Crystal  Symmetry  Case  Method  Result
TlLu2F7  Cmmm  (100) face, 13.7-Å-thick slab  DFT (PBEsol)  ionization potential 7.7 eV
LaTiGe  P4/nmm  -  r2SCAN meta-GGA  density of states within about 0.2 eV of the Fermi energy 0.822 states/eV per atom; spin polarization P close to the Fermi level -22.22 %; max. atomic spin moment ms 0.748 μB